Crystal; Space group; Case; observed; Theory; Result
KNa2Nb3O9; P3c1; -; -; r2SCAN+rVV10; "density 4.57 g/cm³; energy above competing phases 15 meV/atom; cohesive energy 6.06 eV/atom"
NaHSe; P6_3mc; -; -; DFT-r2SCAN; "density 1.91 g/cm³; energy above competing phases 90 meV/atom; cohesive energy 2.60 eV/atom"
Ba2YCl7; P2_1/c; -; -; r2SCAN+rVV10; "density 3.69 g/cm³; energy above competing phases -8 meV/atom; cohesive energy 4.72 eV/atom"
BaNiN; P4_2/mmc; -; -; DFT-r2SCAN; "density 6.27 g/cm³; energy above competing phases 69 meV/atom; states at Fermi level 0.35 per eV per atom"
Cs2LaAcO4; P-3m1; -; -; DFT-r2SCAN; "density 6.57 g/cm³; energy above competing phases 7 meV/atom; cohesive energy 5.28 eV/atom"
RhTeCl; C2/m; -; -; vdW-DF3-opt2; "density 6.43 g/cm³; energy above competing phases -15 meV/atom"
KZnC3Sb; P-3m1; -; -; r2SCAN+rVV10; "density 3.94 g/cm³; energy above competing phases 71 meV/atom; cohesive energy 4.93 eV/atom; states at Fermi level 0.23 per eV per atom"
TlGeBr3; R-3; -; -; DFT-r2SCAN; "density 4.57 g/cm³; energy above competing phases 30 meV/atom; cohesive energy 2.73 eV/atom"
Ti2ReGe2; P4/mbm; without spin polarization; -; DFT-r2SCAN; "density 9.32 g/cm³; cohesive energy 5.42 eV/atom; states at Fermi level 0.546 per eV per atom"
NaCl-type SnSb; -; -; density = 6.94 g/cm³ (B1); DFT-r2SCAN; "density 6.92 g/cm³; energy above competing phases 40 meV/atom; cohesive energy 2.88 eV/atom; states at Fermi level 0.38 per eV per atom"
ThCrB4; Pbam; -; -; DFT-r2SCAN; "density 8.43 g/cm³; energy above competing phases -17 meV/atom; cohesive energy 6.27 eV/atom; states at Fermi level 0.22 per eV per atom"
PbO; P4/nmm; -; density = 9350 kg/m³, or 9.35 g/cm³ (red, 298 K), cohesive energy = 3.4214 eV per atom (red, 0 K); DFT-r2SCAN; "density 8.74 g/cm³; energy above competing phases -196 meV/atom; cohesive energy 4.08 eV/atom"
Li2RhCu; Pmmm; -; -; DFT-r2SCAN; "density 5.98 g/cm³; energy above competing phases 24 meV/atom; cohesive energy 3.22 eV/atom; states at Fermi level 0.36 per eV per atom"
NaSnP; P63mc; -; -; DFT-r2SCAN; "density 3.74 g/cm³; energy above competing phases -45 meV/atom; cohesive energy 2.97 eV/atom"
LiAsP2O7; P1; -; -; DFT-r2SCAN; "density 3.23 g/cm³; energy above competing phases 60 meV/atom; cohesive energy 4.91 eV/atom"
CsNaPbF6; F-43m; -; -; DFT-r2SCAN; "density 4.59 g/cm³; energy above competing phases 30 meV/atom; cohesive energy 3.68 eV/atom"
Li5Ti3Ge2B5O20; C2; -; -; DFT-r2SCAN; "density 3.18 g/cm³; energy above competing phases 48 meV/atom; cohesive energy 5.95 eV/atom"
In4Sn; P2_1/m; -; -; r2SCAN+rVV10; "density 7.20 g/cm³; cohesive energy 2.80 eV/atom; states at Fermi level 0.433 per eV per atom"
Li3BiTe3; R-3; -; -; r2SCAN+rVV10; "density 5.07 g/cm³; energy above competing phases 69 meV/atom; cohesive energy 2.92 eV/atom"
BaMnGe; P4/nmm; -; -; r2SCAN+rVV10; "density 5.59 g/cm³; energy above competing phases -47 meV/atom; cohesive energy 3.80 eV/atom; states at Fermi level 0.12 per eV per atom"
Be(SeCN)2; Fdd2; -; -; r2SCAN+rVV10; "density 2.27 g/cm³; energy above competing phases 366 meV/atom; cohesive energy 4.90 eV/atom"
PNF2; Cmc21; -; PNF2 (monoclinic, high-temperature form, P21/c): density = 2.2 g/cm³ (pycnometry); r2SCAN+D4; "density 2.56 g/cm³; energy above competing phases -81 meV/atom"
NaCl-type CsH; -; -; density = 3.42 g/cm³ (cubic, 298 K), cohesive energy = 82 kcal/mol (atomization energy per formula unit); DFT-r2SCAN; "density 3.43 g/cm³; energy above competing phases -69 meV/atom; cohesive energy 1.77 eV/atom"
NO2Cl; Cmcm; -; -; optB86b-vdW; density 1.66 g/cm³